LuInS₃ (Cmc2₁, no. 36) was studied in LDA, where its calculated electronic band gap equals 1.64 eV. Within HSE06, D022 vanadium trialuminide is found to have a volume per atom of 14.4 Å³ per atom. Within vdW-DF, CoPdSn2 (P-3m1) (remark: without LO-TO splitting) is found to have a top zone-centre optical mode of 186 1/cm. Within PBEsol, Ag2CoSnS4 (I-4) (+0.5% biaxial strain in the (001) plane) is found to have a volume per atom of 21.5 Å³ per atom.